tetragonal rutile tin dioxide (+2.4% equibiaxial strain in (001)) was studied in HSE06@PBE, where its computed E<sub>g</sub> equals 2.49 eV. Measurements on unstrained SnO2 (tetragonal, P42/mnm) find a band gap of 3.6 eV.